[DFT (PBE)] NiPtSi2 [Pmn21, No. 31], biaxial ε∥ = -1%, (001) plane: cell length a = 3.470 Å, length of lattice vector b = 5.356 Å, unit-cell edge length c = 5.915 Å, density = 9.363 g/cm^3, nearest-neighbor distance averaged over all atoms = 2.362 Å, shortest center-to-vertex distance in the Pt coordination polyhedron = 2.356 Å
[DFT (PBEsol)] BiLiTeO6 [Imma, No. 74], biaxial ε∥ = +1%, (001) plane: mean atomic volume = 15.7 A^3/atom
[DFT (PBE)] CdHg4Te5 [I-4m2], -0.75% biaxial strain in the (100) plane: strain energy Es = 0.799 meV atom⁻¹, ⟨σ∥⟩ (tension positive) = -0.444 GPa
[DFT (LDA)] ZnSiN2 [P3m1, No. 156]: mean atomic volume = 10.2 A^3/atom
[DFT (PBEsol)] Al4PAs3 [R3m], -1.5% biaxial strain in the (0001) plane: min. optical phonon freq. at Γ (imag. as negative) = 57.15 cm^-1, orientationally averaged electronic relative permittivity εr,∞ = 9.150, static refractive index n(0) averaged over directions = 3.025, birefringence (ne − no) = 0.025
[CHGNet 0.3.0 (machine-learned potential)] Ga2AlP3 [P3m1], +1% biaxial strain in the (0001) plane (remark: without LO-TO splitting): highest-frequency Γ mode without LO–TO splitting = 265 cm^-1
[r²SCAN+rVV10+SOC] ordered Sn0.5Ge0.5C7 [P-42m, No. 111] (remark: doubtful: it includes the strain energy of another functional's geometry): heat of formation = 1.03 eV/atom
[DFT (PBE)] ZnCo [P6/mmm, No. 191], ferromagnetic order: mean atomic volume = 14.6 A^3/atom
[DFT (PBEsol)] SnPtO2 [R-3m, No. 166]: density = 9.891 g/cm^3, nearest-neighbor distance averaged over all atoms = 2.065 Å, cell length a = 3.263 Å, unit-cell edge length c = 18.89 Å, average distance from the Sn site to its 6 nearest neighbors = 2.195 Å
[DFT (r2SCAN)] Al3As2Sb [I-4m2], -2% biaxial strain in the (001) plane: min. optical phonon freq. at Γ (imag. as negative) = 75.25 cm^-1, orientationally averaged electronic relative permittivity εr,∞ = 8.930, static refractive index n(0) averaged over directions = 2.988
[SevenNet-0 (machine-learned potential)] Bi2VSr [I4/mmm, No. 139]: B0 = 42 GPa
[DFT (PBEsol)] GaCaSrSbO6 [I-4, No. 82]: mean atomic volume = 11.9 A^3/atom